DFT results

According to B3LYP-D4/C-PCM with no outer waters, the [WO3Cl2]³⁻ anion in water (trigonal-bipyramidal geometry, spin doublet) has a r(W–Cl) of 2.554 Å, a shortest W–oxo bond length of 1.819 Å and a longest bond length from W to oxo of 1.880 Å.